{"formula": "LaRhGa4Ge2", "sg": "P4/mmm", "xc": "DFT-HSE06", "formation energy [eV per atom]": -0.60}
{"formula": "Pd6 Pt2 V1", "sg": "Fmmm, orthorhombic", "xc": "MS-PBEl", "remark": "doubtful: it includes the strain energy of another functional's geometry", "formation energy [eV per atom]": -0.24}
{"formula": "Bi1 Ga2 Sn2", "sg": "P4/mbm, tetragonal", "xc": "DFT-PBEsol", "formation energy [eV per atom]": 0.04}
{"formula": "Mo2 Ni1 Ti3", "sg": "P4/mmm, tetragonal", "xc": "DFT-r2SCAN", "formation energy [eV per atom]": -0.18}